[PET-OMat-S (machine-learned potential)] Al2AsGaSb2 (Cm): elastic Debye temperature = 291.6 K
[BEEF-vdW] Ir3LaNi2 (P6/mmm), neutral lanthanum vacancy (V_{La}), 36 atoms per supercell: density of states within about 0.4 eV of the Fermi level = 1.069 states/eV per atom